{"formula": "1T-NbS₂", "sg": "P3̄m1", "case": "Si-on-S substitution (Si_S), Si doping level: 12.5%", "xc": "rVV10", "D(E) averaged from about 0.4 eV below to about 0.4 eV above EF [states/eV per atom]": 0.531}
{"formula": "Nb3Rh", "sg": "Pm-3n", "case": "Mo substituting for Rh, 1 in 8", "xc": "vdW-DF-cx", "D(E) averaged from about 0.4 eV below to about 0.4 eV above EF [states/eV per atom]": 0.900}
{"formula": "AlSbSe₄", "sg": "C2/m", "case": "neutral vacant Al site (Va_Al), 36 atoms per supercell", "xc": "HSE06+D3(BJ)", "D(E) averaged from about 0.4 eV below to about 0.4 eV above EF [states/eV per atom]": 0.150}
{"formula": "Y₂Sc₂BBr₅", "sg": "C2/m", "case": "neutral antisite Y on the Sc sublattice (Y_Sc), 30 atoms per supercell", "xc": "LDA", "D(E) averaged from about 0.4 eV below to about 0.4 eV above EF [states/eV per atom]": 0.405}
{"formula": "W₃Si₅C₈", "sg": "Cm", "case": "neutral vacant W site (Va_W) (site 2 of 3), 32 atoms per supercell", "xc": "HSE06", "remark": "doubtful: the average over energy may be far from the value at the Fermi level itself, and can even change the other way", "D(E) averaged from about 0.4 eV below to about 0.4 eV above EF [states/eV per atom]": 0.090}
{"formula": "MgAu6Ag", "sg": "P-6m2", "case": "neutral Au vacancy (site 2 of 2), 24-atom cell", "xc": "r2SCAN+SOC", "D(E) averaged from about 0.4 eV below to about 0.4 eV above EF [states/eV per atom]": 0.273}
{"formula": "MgNi4Al8", "sg": "C2/m", "case": "neutral Mg-on-Ni antisite, 26-atom cell", "xc": "r2SCAN", "D(E) averaged from about 0.4 eV below to about 0.4 eV above EF [states/eV per atom]": 0.283}
{"formula": "Hf₂TiS₂Se₄", "sg": "P3̄m1", "case": "vanadium-on-Hf substitution, 1-in-8 replacement", "xc": "r2SCAN", "D(E) averaged from about 0.4 eV below to about 0.4 eV above EF [states/eV per atom]": 0.259, "spin polarisation in the vicinity of the Fermi level [%]": 26.53, "total magnetization of the cell [μB]": 1.232, "largest local magnetic moment (spin contribution) [μB]": 1.511}
{"formula": "La₂HfRh₄Ge₃", "sg": "P4̄m2", "case": "neutral antisite Hf on the Rh sublattice (Hf_Rh) (site 2 of 3), 30 atoms per supercell", "xc": "HSEsol", "D(E) averaged from about 0.4 eV below to about 0.4 eV above EF [states/eV per atom]": 0.479}
{"formula": "Au₂Cu", "sg": "I4/mmm", "case": "Ag-on-Au substitution (Ag_Au), 1-in-18 replacement", "xc": "PBEsol+D3(BJ)-ATM", "D(E) averaged from about 0.4 eV below to about 0.4 eV above EF [states/eV per atom]": 0.275}
{"formula": "AgPd₇", "sg": "C2/m", "xc": "PBEsol", "D(E) averaged from about 0.4 eV below to about 0.4 eV above EF [states/eV per atom]": 1.530, "alloy formation energy referenced to the P63/mmc phases of silver and palladium [meV atom⁻¹]": -10.25}
{"formula": "MoSi2", "sg": "Pnma", "xc": "r2SCAN+SOC", "D(E) averaged from about 0.4 eV below to about 0.4 eV above EF [states/eV per atom]": 0.097}
{"formula": "CaPt₂O₄", "sg": "P4₂/mmc", "case": "Pb-on-Pt substitution (Pb_Pt), 1-in-8 replacement", "xc": "HSE03", "D(E) averaged from about 0.4 eV below to about 0.4 eV above EF [states/eV per atom]": 0.505}
{"formula": "HfNiAl", "sg": "P6̄2m", "case": "Au-on-Ni substitution (Au_Ni) (6-fold site), 1-in-9 replacement", "xc": "HSE06", "D(E) averaged from about 0.4 eV below to about 0.4 eV above EF [states/eV per atom]": 0.284}
{"formula": "TaMo₃Ge₄Si₄", "sg": "Pm", "case": "As-on-Si substitution (As_Si) (next to 3 Ge, 3 Mo, 2 Si and 2 Ta), 1-in-8 replacement", "xc": "PBEsol", "D(E) averaged from about 0.4 eV below to about 0.4 eV above EF [states/eV per atom]": 0.171}
{"formula": "Eu2IrPt3", "sg": "R-3m", "xc": "r2SCAN", "D(E) averaged from about 0.4 eV below to about 0.4 eV above EF [states/eV per atom]": 2.467, "spin polarisation in the vicinity of the Fermi level [%]": 82.88, "largest local magnetic moment (spin contribution) [μB]": 6.475, "formation energy referenced to the Fd3̄m phases of EuPt₂ and EuIr₂ [meV atom⁻¹]": 10.47}
{"formula": "Li₂ScMnS₄", "sg": "P2/m", "case": "Cd-on-Sc substitution (Cd_Sc), 1-in-4 replacement", "xc": "r2SCAN", "D(E) averaged from about 0.4 eV below to about 0.4 eV above EF [states/eV per atom]": 0.190, "spin polarisation in the vicinity of the Fermi level [%]": 96.67, "total magnetization of the cell [μB]": 15, "largest local magnetic moment (spin contribution) [μB]": 3.776}
{"formula": "CdSiAs₂", "sg": "P4̄m2", "case": "neutral vacant Cd site (Va_Cd), 32 atoms per supercell", "xc": "r2SCAN", "D(E) averaged from about 0.4 eV below to about 0.4 eV above EF [states/eV per atom]": 0.247}
{"formula": "YSi₃", "sg": "I4/mmm", "xc": "PBEsol", "D(E) averaged from about 0.4 eV below to about 0.4 eV above EF [states/eV per atom]": 0.380}
{"formula": "Y₅TiN₆", "sg": "C2/m", "case": "O-on-N substitution (O_N) (site 1 of 2), 1-in-18 replacement", "xc": "HSE06", "D(E) averaged from about 0.4 eV below to about 0.4 eV above EF [states/eV per atom]": 0.160}
{"formula": "CaYSc₂Se₄", "sg": "P2/m", "xc": "AM05", "D(E) averaged from about 0.4 eV below to about 0.4 eV above EF [states/eV per atom]": 0.525}
{"formula": "ordered Sn₀.₄Ge₀.₂Si₀.₄", "sg": "P1̄", "case": "As-on-Ge substitution (As_Ge), 1-in-6 replacement", "xc": "PBEsol", "D(E) averaged from about 0.4 eV below to about 0.4 eV above EF [states/eV per atom]": 0.168}
{"formula": "HfMoN₂", "sg": "P6̄m2", "case": "neutral interstitial Hf (Hfᵢ), 32 atoms per supercell", "xc": "HSE06", "D(E) averaged from about 0.4 eV below to about 0.4 eV above EF [states/eV per atom]": 0.275}
{"formula": "ScCu₂O₄", "sg": "I4₁/a", "xc": "BEEF-vdW", "D(E) averaged from about 0.4 eV below to about 0.4 eV above EF [states/eV per atom]": 0.376, "spin polarisation in the vicinity of the Fermi level [%]": 37.49, "largest local magnetic moment (spin contribution) [μB]": 0.241}